Simulation summary

According to GGA-PBEsol, Hf₂Ti₃RhSb₃ in P6₃/mcm has an elastic shear modulus of 44 GPa and a modulus of elasticity of 119 GPa. At the r2SCAN, for one domain at 0 K level, chalcopyrite magnesium silicon nitride shows an abs(d_33) of 0.0 pC/N. At the r²SCAN level, Be₃Si₂O₇ in R32 shows a theoretical direct band gap of 5.74 eV. According to Meep, on r2SCAN, IrB (iridium monoboride) in P-6m2 has a dense-line contrast of the mask of 98.3 % and a best focus (BF) difference between two pitches on the photomask of 5.9 nm. At the r²SCAN level, HgHfF₆ in R-3 shows an elastic shear modulus of 10 GPa and a modulus of elasticity of 22 GPa. At the r²SCAN level, Sc₆CrS₈ in I4/mmm shows a bandwidth of hyperbolic dispersion of 0.00 eV, a metric chroma (C*) of 30, a L* of 41, a CIE a* of 30, a CIE b* of -5 and a smallest eigenvalue of the plasma frequency tensor of 4.45 eV. According to r2SCAN+rVV10, ZrTeSe₂ in P2₁/c has a net magnetic moment μ of 0.00 Bohr magnetons per atom. According to Boltzmann equation in the hybrid HSE06, delafossite CuRhO₂ in R-3m (temperature: 300) has a directionally averaged HSE06 κ_L at 300 K of 111.9 W/(m K), a smallest eigenvalue of κ_lat (HSE06, phonon BTE, T = 300 K) of 100.44 W/(m K), a lattice thermal conductivity anisotropy ratio κ_max/κ_min at 300 K (BTE, HSE06) of 1.17, a mean ratio of phonon linewidth to phonon frequency at 300 K from the Boltzmann equation with HSE06 force constants of 0.36 % and a proportion of lattice thermal conductivity due to interband phonon tunnelling at 300 K (Boltzmann transport, HSE06) of 0.07 %. At the r²SCAN level, BaInO3 in Pm-3m shows an absolute ratio of negative- to positive-Grüneisen mode contributions to thermal expansion at 300 K, calculated with r²SCAN of 0.00 %, an α_V/3 at 300 K (r2SCAN, full QHA) of 19.6 ppm/°C and an E·⟨α_L⟩² (⟨α_L⟩ from r2SCAN at T = 300 K) of 33.7 J/(m³ K²). According to r2SCAN+U, the (210) facet of CaMnO₃ (calcium manganite) in Pnma has a surface formation energy of 1.60 J m-2. According to r²SCAN, the (10-17) facet of SrCdSnGeO₆ in R3 has a surface formation energy of 0.90 J m-2. At the r2SCAN+rVV10 level, K₄CaI₆ in R-3c shows a density of 3.49 g/cm³, an energy above the convex hull of competing phases of 14 meV/atom and an E_coh of 3.06 eV per atom. At the r²SCAN level, CaDy₂Ta₂WN₆ in C222₁ (remark: with spin-orbit coupling) shows an energy above the convex hull of competing phases of 41 meV/atom. According to r²SCAN, Ac₂Te₃S₂ in Cmcm has an a-axis plasma frequency of 7.23 eV, an ω_p,b of 0.13 eV and a c-axis plasma frequency of 7.15 eV. At the r2SCAN, for the best-conducting or the mean polarisation level, ScNb₃O₈ in P-4m2 shows a first plasmon energy E_p (best-conducting or mean polarisation) of 1.87 eV. According to r2SCAN, Reuss's bound at 300 K, YAgO₂ in R-3m has a r2SCAN-calculated K_Reuss at 300 K of 110.7 GPa.